Simulation summary

Compound; Functional; Remark; Valence band offset (bottom layer relative to the top layer) [eV]
PtTeSe/ZrSe2 bilayer; r²SCAN+rVV10 with HSE06 band edges; this method failed a lab check: barrier for holes; -0.298
ZrSeS/HfSSe bilayer; r²SCAN+rVV10 with HSE06 band edges; this method failed a lab check: barrier for holes; 0.036